First-principles data

## LiSrP3O9 (P-1), (001) surface, ending in O over O and Sr
r²SCAN results
calculated surface band gap: 5.65 eV

## Ca2GeSiN4 (I-4), N vacancy, in equilibrium with the phases into which the crystal would decompose
r2SCAN with HSE06 band edges results
remark: further charges may be stable
formation energy in the +3 charge state with the Fermi level at the valence band maximum: -1.93 eV
formation energy in the +2 charge state with the Fermi level at the valence band maximum: -1.16 eV
formation energy in the +1 charge state with the Fermi level at the valence band maximum: -0.17 eV
formation energy in the 0 charge state with the Fermi level at the valence band maximum: 2.97 eV
formation energy in the -1 charge state with the Fermi level at the valence band maximum: 6.28 eV

## Pb2O3 (P21/c), interstitial H
r2SCAN with HSE06 band edges results
remark: further charges may be stable
ε(−/+) − Ev: 1.60 eV
Ec − ε(−/+): 0.40 eV

## Mg2Mn(PO4)2 (P21/c), (13-1) surface, ending in O over O, O and O, from the bulk band edges
HSE06 results
VBM depth below vacuum: 7.19 eV